Calculated properties

| Crystal | Space group | System | Method | Remark | Wavenumber of the lowest-lying optical phonon at the Brillouin zone centre (negative if imaginary) [1/cm] |
|---|---|---|---|---|---|
| Ag5Sn2 | P4/mmm | - | DFT-PBEsol | - | 67.24 |
| HfZrSbP | P-6m2 | - | DFT-PBEsol | - | 85.99 |
| LiZrPtIn | P4/nmm | - | MACE-MPA-0 (machine-learned potential) | - | 33.29 |
| LaFe2Pb | P63/mmc | - | DFT-PBEsol | - | -56.34 |
| C4H5BrClN3 | P-1 | 0.5 GPa | rVV10 | - | 51.88 |
| Pt4Zr4CN | C2/m | - | DFT-PBEsol | - | -292.0 |
| Co2Cu3Pt3 | Pm | - | PET-OMat-S (machine-learned potential) | - | 86.68 |
| TiCuFeAl | F-43m | - | DFT-HSE06 | - | 187.5 |
| In7P4As3 | R3m | R3m configuration, 29% heteroatomic pairs | DFT-PBEsol | - | 26.42 |
| LaPdSi2 | Cmcm | - | DFT-HSE06 | - | 85.76 |
| Ti5Mo4Ni | P4/mmm | - | MACE-MPA-0 (machine-learned potential) | - | 30.97 |
| MgPt2 | Fd-3m | - | DFT (LDA) | - | -44.53 |
| Na2Cd2GeSn | P-6m2 | - | PBEsol+SOC | - | -40.19 |
| YRh2P2 | P4/nmm | - | SevenNet-l3i5 (machine-learned potential) | - | 63.84 |
| CO2 | R-3c | - | PET-OMAD-S+D3(BJ) (machine-learned potential) | - | 10.62 |
| ZrMnGe | I4/mmm | - | MACE-MPA-0 (machine-learned potential) | - | 103.8 |
| C8H2I4O4 | C2/m | - | rVV10 | - | 29.16 |
| Pd2Cu3Ni2 | R3m | - | SevenNet-0 (machine-learned potential) | - | 42.35 |
| PbSn2ZnSe4 | P4mm | - | PET-MAD-S 1.6 (machine-learned potential) | - | -119.1 |
| Ag7Cu | R-3m | - | MEAM (force field) | - | 29.63 |
| Mg7S5Se2 | R-3m | - | PET-OMat-S (machine-learned potential) | - | 55.55 |
| potarite (PdHg) | P4/mmm | +4.5% shear strain between [100] and [001] | MACE-MPA-0 (machine-learned potential) | - | 103.8 |
| BaSrZr2O6 | R3m | - | DFT-r2SCAN | - | -136.6 |
| Ca3V2O8 | C2 | - | PET-OMAD-S (machine-learned potential) | doubtful | -40.60 |